Computed values

* zinc blende GaAs (F-43m): r2SCAN a-axis lattice thermal conductivity at 300 K (r2SCAN, phonon BTE) 44.30 W m⁻¹ K⁻¹, r2SCAN lattice thermal conductivity κL in the b direction at 300 K from the phonon Boltzmann equation 44.30 W m⁻¹ K⁻¹, c-axis κ_lat at 300 K from first-principles Boltzmann transport (r²SCAN) 44.30 W m⁻¹ K⁻¹, Λ50 at 300 K (phonon BTE, r2SCAN) 179.9 nm, average lattice thermal conductivity κL at 300 K without isotope scattering (Boltzmann transport equation, r2SCAN) 45.34 W m⁻¹ K⁻¹, four-phonon scattering fraction for heat-carrying modes at 300 K from the Boltzmann transport equation with r2SCAN 10.4 %; vs observed: thermal conductivity = 0.46 W/(cm K) (high resistivity), thermal conductivity = 0.46 W/(cm K) (300 K)
* double perovskite Sr2ZnUO6: r2SCAN a-axis lattice thermal conductivity at 300 K (r2SCAN, phonon BTE) 2.61 W m⁻¹ K⁻¹, r2SCAN lattice thermal conductivity κL in the b direction at 300 K from the phonon Boltzmann equation 2.38 W m⁻¹ K⁻¹, c-axis κ_lat at 300 K from first-principles Boltzmann transport (r²SCAN) 2.65 W m⁻¹ K⁻¹, Λ50 at 300 K (phonon BTE, r2SCAN) 10.4 nm, average lattice thermal conductivity κL at 300 K without isotope scattering (Boltzmann transport equation, r2SCAN) 2.58 W m⁻¹ K⁻¹, four-phonon scattering fraction for heat-carrying modes at 300 K from the Boltzmann transport equation with r2SCAN 9.1 %
* chalcopyrite MgSiAs2 (I-42d): r2SCAN a-axis lattice thermal conductivity at 300 K (r2SCAN, phonon BTE) 20.99 W m⁻¹ K⁻¹, r2SCAN lattice thermal conductivity κL in the b direction at 300 K from the phonon Boltzmann equation 20.99 W m⁻¹ K⁻¹, c-axis κ_lat at 300 K from first-principles Boltzmann transport (r²SCAN) 21.45 W m⁻¹ K⁻¹, Λ50 at 300 K (phonon BTE, r2SCAN) 231.0 nm, average lattice thermal conductivity κL at 300 K without isotope scattering (Boltzmann transport equation, r2SCAN) 21.38 W m⁻¹ K⁻¹, four-phonon scattering fraction for heat-carrying modes at 300 K from the Boltzmann transport equation with r2SCAN 10.5 %
* monoclinic CdZn2Te3 (Cc): r2SCAN+rVV10 a-axis lattice thermal conductivity at 300 K (r2SCAN, phonon BTE) 6.05 W m⁻¹ K⁻¹, r2SCAN lattice thermal conductivity κL in the b direction at 300 K from the phonon Boltzmann equation 5.49 W m⁻¹ K⁻¹, c-axis κ_lat at 300 K from first-principles Boltzmann transport (r²SCAN) 5.74 W m⁻¹ K⁻¹, Λ50 at 300 K (phonon BTE, r2SCAN) 170.4 nm, average lattice thermal conductivity κL at 300 K without isotope scattering (Boltzmann transport equation, r2SCAN) 5.87 W m⁻¹ K⁻¹, four-phonon scattering fraction for heat-carrying modes at 300 K from the Boltzmann transport equation with r2SCAN 18.3 %
* Sr3In2P4 (Pnnm): r2SCAN a-axis lattice thermal conductivity at 300 K (r2SCAN, phonon BTE) 1.98 W m⁻¹ K⁻¹, r2SCAN lattice thermal conductivity κL in the b direction at 300 K from the phonon Boltzmann equation 1.95 W m⁻¹ K⁻¹, c-axis κ_lat at 300 K from first-principles Boltzmann transport (r²SCAN) 4.51 W m⁻¹ K⁻¹, Λ50 at 300 K (phonon BTE, r2SCAN) 36.4 nm, average lattice thermal conductivity κL at 300 K without isotope scattering (Boltzmann transport equation, r2SCAN) 2.82 W m⁻¹ K⁻¹, four-phonon scattering fraction for heat-carrying modes at 300 K from the Boltzmann transport equation with r2SCAN 9.3 %
* CuCd2InSe4 (I-42m): r2SCAN a-axis lattice thermal conductivity at 300 K (r2SCAN, phonon BTE) 6.02 W m⁻¹ K⁻¹, r2SCAN lattice thermal conductivity κL in the b direction at 300 K from the phonon Boltzmann equation 6.02 W m⁻¹ K⁻¹, c-axis κ_lat at 300 K from first-principles Boltzmann transport (r²SCAN) 5.92 W m⁻¹ K⁻¹, Λ50 at 300 K (phonon BTE, r2SCAN) 179.3 nm, average lattice thermal conductivity κL at 300 K without isotope scattering (Boltzmann transport equation, r2SCAN) 6.05 W m⁻¹ K⁻¹, four-phonon scattering fraction for heat-carrying modes at 300 K from the Boltzmann transport equation with r2SCAN 24.5 %
* beta-Li5AlO4: r2SCAN a-axis lattice thermal conductivity at 300 K (r2SCAN, phonon BTE) 10.37 W m⁻¹ K⁻¹, r2SCAN lattice thermal conductivity κL in the b direction at 300 K from the phonon Boltzmann equation 7.69 W m⁻¹ K⁻¹, c-axis κ_lat at 300 K from first-principles Boltzmann transport (r²SCAN) 9.12 W m⁻¹ K⁻¹, Λ50 at 300 K (phonon BTE, r2SCAN) 25.3 nm, average lattice thermal conductivity κL at 300 K without isotope scattering (Boltzmann transport equation, r2SCAN) 9.14 W m⁻¹ K⁻¹, four-phonon scattering fraction for heat-carrying modes at 300 K from the Boltzmann transport equation with r2SCAN 5.5 %
* tetragonal NaZn2GaTe4 (I-42m): r2SCAN a-axis lattice thermal conductivity at 300 K (r2SCAN, phonon BTE) 2.19 W m⁻¹ K⁻¹, r2SCAN lattice thermal conductivity κL in the b direction at 300 K from the phonon Boltzmann equation 2.19 W m⁻¹ K⁻¹, c-axis κ_lat at 300 K from first-principles Boltzmann transport (r²SCAN) 1.90 W m⁻¹ K⁻¹, Λ50 at 300 K (phonon BTE, r2SCAN) 22.0 nm, average lattice thermal conductivity κL at 300 K without isotope scattering (Boltzmann transport equation, r2SCAN) 2.12 W m⁻¹ K⁻¹, four-phonon scattering fraction for heat-carrying modes at 300 K from the Boltzmann transport equation with r2SCAN 19.4 %
* TmOI (P4/nmm): r2SCAN+D4 a-axis lattice thermal conductivity at 300 K (r2SCAN, phonon BTE) 7.93 W m⁻¹ K⁻¹, r2SCAN lattice thermal conductivity κL in the b direction at 300 K from the phonon Boltzmann equation 7.93 W m⁻¹ K⁻¹, c-axis κ_lat at 300 K from first-principles Boltzmann transport (r²SCAN) 0.53 W m⁻¹ K⁻¹, four-phonon scattering fraction for heat-carrying modes at 300 K from the Boltzmann transport equation with r2SCAN 11.0 %, Λ50 at 300 K (phonon BTE, r2SCAN) 11.2 nm, average lattice thermal conductivity κL at 300 K without isotope scattering (Boltzmann transport equation, r2SCAN) 5.47 W m⁻¹ K⁻¹
* rhombohedral Mg2TeSe (R3m): r2SCAN+rVV10 a-axis lattice thermal conductivity at 300 K (r2SCAN, phonon BTE) 13.10 W m⁻¹ K⁻¹, r2SCAN lattice thermal conductivity κL in the b direction at 300 K from the phonon Boltzmann equation 13.10 W m⁻¹ K⁻¹, c-axis κ_lat at 300 K from first-principles Boltzmann transport (r²SCAN) 10.39 W m⁻¹ K⁻¹, Λ50 at 300 K (phonon BTE, r2SCAN) 83.0 nm, average lattice thermal conductivity κL at 300 K without isotope scattering (Boltzmann transport equation, r2SCAN) 12.92 W m⁻¹ K⁻¹, four-phonon scattering fraction for heat-carrying modes at 300 K from the Boltzmann transport equation with r2SCAN 16.0 %
* monoclinic AgO: r2SCAN a-axis lattice thermal conductivity at 300 K (r2SCAN, phonon BTE) 6.75 W m⁻¹ K⁻¹, r2SCAN lattice thermal conductivity κL in the b direction at 300 K from the phonon Boltzmann equation 5.31 W m⁻¹ K⁻¹, c-axis κ_lat at 300 K from first-principles Boltzmann transport (r²SCAN) 8.26 W m⁻¹ K⁻¹, Λ50 at 300 K (phonon BTE, r2SCAN) 12.0 nm, average lattice thermal conductivity κL at 300 K without isotope scattering (Boltzmann transport equation, r2SCAN) 6.72 W m⁻¹ K⁻¹, four-phonon scattering fraction for heat-carrying modes at 300 K from the Boltzmann transport equation with r2SCAN 13.6 %
* trigonal AlSiO3 (P-31m): r2SCAN+rVV10 a-axis lattice thermal conductivity at 300 K (r2SCAN, phonon BTE) 72.38 W m⁻¹ K⁻¹, r2SCAN lattice thermal conductivity κL in the b direction at 300 K from the phonon Boltzmann equation 72.38 W m⁻¹ K⁻¹, c-axis κ_lat at 300 K from first-principles Boltzmann transport (r²SCAN) 47.49 W m⁻¹ K⁻¹, Λ50 at 300 K (phonon BTE, r2SCAN) 146.7 nm, average lattice thermal conductivity κL at 300 K without isotope scattering (Boltzmann transport equation, r2SCAN) 64.46 W m⁻¹ K⁻¹, four-phonon scattering fraction for heat-carrying modes at 300 K from the Boltzmann transport equation with r2SCAN 1.7 %